{"formula": "HfSe₂ (001) surface", "sg": "P2₁/c, no. 14", "case": "6.6 Å film", "xc": "r2SCAN meta-GGA", "conduction band minimum below the vacuum level [eV]": 4.72}
{"formula": "Ga₂NAs", "case": "(11-20) film, about 7 Å thick (on the ordered crystal's own axes)", "xc": "WC", "conduction band minimum below the vacuum level [eV]": 4.30}
{"formula": "In3Te2S", "case": "sheet", "xc": "r²SCAN+D4", "remark": "doubtful", "conduction band minimum below the vacuum level [eV]": 4.21}
{"formula": "Mo3TeSe5", "case": "sheet", "xc": "PBE0@PBE", "remark": "doubtful", "conduction band minimum below the vacuum level [eV]": 3.02}
{"formula": "Al5P4As", "sg": "R3m", "case": "(11-20) surface, 7.9 Å film", "xc": "DFT-LDA", "conduction band minimum below the vacuum level [eV]": 4.64}
{"formula": "orthorhombic CsPbBr₃ (010) surface", "case": "6.8 Å film", "xc": "DFT (PBEsol)", "conduction band minimum below the vacuum level [eV]": 2.46}
{"formula": "Ge₅STe₄ (010) surface", "sg": "Cm, no. 8", "case": "8.2 Å film", "xc": "r2SCAN meta-GGA", "conduction band minimum below the vacuum level [eV]": 4.00}
{"formula": "NaBeAs", "sg": "P63/mmc", "case": "(11-20) surface, 3.8 Å film", "xc": "SCAN", "conduction band minimum below the vacuum level [eV]": 2.31}
{"formula": "SnSiO₄ (100) surface", "sg": "I-4, no. 82", "case": "5.3 Å film", "xc": "DFT (PBE)", "conduction band minimum below the vacuum level [eV]": 5.21}
{"formula": "GeSiO4", "sg": "P21/c", "case": "(001) surface, 9.3 Å film", "xc": "DFT-LDA", "conduction band minimum below the vacuum level [eV]": 4.90}
{"formula": "beta-cristobalite SiO₂ (110) surface", "sg": "I-42d, no. 122", "case": "12.5 Å film", "experimental value": "SiO2 (phase not stated): electron affinity = 0.9 eV", "xc": "PBE+D4", "conduction band minimum below the vacuum level [eV]": 3.93}
{"formula": "MoSeTe", "sg": "P-3m1, no. 164", "case": "sheet, 3 layers", "xc": "DFT-LDA", "remark": "doubtful", "conduction band minimum below the vacuum level [eV]": 3.96}
{"formula": "GeBiSbTe₄", "sg": "R3m, no. 160", "case": "sheet, 2 layers", "xc": "rev-vdW-DF2", "remark": "doubtful", "conduction band minimum below the vacuum level [eV]": 4.44}
{"formula": "tetragonal ZrO₂ (100) surface", "case": "7.2 Å film", "experimental value": "ZrO2 (phase not stated): electron affinity = 2.5 eV", "xc": "DFT (PBE)", "conduction band minimum below the vacuum level [eV]": 2.32}
{"formula": "alpha-V₂O₅", "sg": "Pmmn, no. 59", "case": "sheet, 1 layer", "experimental value": "V2O5 (Pmmn): electron affinity = 6.46 eV", "xc": "PBE+D3(BJ)", "conduction band minimum below the vacuum level [eV]": 6.76}
{"formula": "MoSSe", "sg": "P-3m1", "case": "sheet, 1 layer", "xc": "r2SCAN meta-GGA", "remark": "doubtful", "conduction band minimum below the vacuum level [eV]": 4.46}
{"formula": "CdI2-type MgCl₂", "case": "sheet, 2 layers", "xc": "DFT-LDA", "conduction band minimum below the vacuum level [eV]": 2.91}
{"formula": "4H-ZnSe (10-10) surface", "case": "3.4 Å film", "experimental value": "ZnSe (F-43m): electron affinity = 3.9 eV", "xc": "DFT-LDA", "conduction band minimum below the vacuum level [eV]": 3.90}
{"formula": "KMgAs", "sg": "P63mc", "case": "(11-20) surface, 6.7 Å film", "xc": "HSE06@PBE", "conduction band minimum below the vacuum level [eV]": 2.84}
{"formula": "YSc2InN4", "sg": "I-4m2", "case": "(100) surface, 11.6 Å film", "xc": "HSEsol", "conduction band minimum below the vacuum level [eV]": 2.33}
{"formula": "In₂AlN₃ (010) surface", "sg": "Imm2, no. 44", "case": "5.1 Å film", "xc": "DFT (PBE)", "conduction band minimum below the vacuum level [eV]": 4.39}
{"formula": "rhombohedral In₂O₃ (0001) surface", "case": "4.9 Å film", "experimental value": "In2O3 (Ia-3): electron affinity = 4.5 eV", "xc": "revPBE", "conduction band minimum below the vacuum level [eV]": 4.35}
{"formula": "cubic GaSb (110) surface", "case": "10.8 Å film", "experimental value": "electron affinity = 4.06 eV (single crystal, (110) face, photoelectric threshold minus gap)", "xc": "DFT (PBE)", "conduction band minimum below the vacuum level [eV]": 3.82}
{"formula": "HfTiO₄ (100) surface", "sg": "P2₁, no. 4", "case": "14.8 Å film", "xc": "PBE+U", "conduction band minimum below the vacuum level [eV]": 4.59}
{"formula": "Mg₃SSeTe (11-20) surface", "sg": "P3m1, no. 156", "case": "8.6 Å film", "xc": "DFT-LDA", "conduction band minimum below the vacuum level [eV]": 3.77}
{"formula": "GaAl4Sb5", "sg": "Imm2", "case": "(100) surface, 8.7 Å film", "xc": "AM05", "conduction band minimum below the vacuum level [eV]": 3.84}
{"formula": "Al₄GeO₈ (001) surface", "sg": "C2/m, no. 12", "case": "15.1 Å film", "xc": "HSE06@PBE", "conduction band minimum below the vacuum level [eV]": 3.94}
{"formula": "theta-Al₂O₃ (001) surface", "case": "16.5 Å film", "experimental value": "Al2O3 (phase not stated): electron affinity = 1.35 eV", "xc": "DFT (PBE)", "conduction band minimum below the vacuum level [eV]": 3.75}
{"formula": "Bi₂BrI₅", "sg": "Cm, no. 8", "case": "sheet, 1 layer", "xc": "r²SCAN+rVV10", "remark": "doubtful", "conduction band minimum below the vacuum level [eV]": 3.93}
{"formula": "WSSe", "sg": "R3m, no. 160", "case": "sheet, 1 layer", "xc": "PBE+D3(BJ)", "remark": "doubtful", "conduction band minimum below the vacuum level [eV]": 3.95}
{"formula": "orthorhombic BaI₂ (001) surface", "sg": "Pnma, no. 62", "case": "21.1 Å film", "xc": "PBE+D3", "conduction band minimum below the vacuum level [eV]": 1.76}
{"formula": "In₄Te₂SeS", "sg": "Cm, no. 8", "case": "sheet, 2 layers", "xc": "PBEsol+D3", "remark": "doubtful", "conduction band minimum below the vacuum level [eV]": 4.42}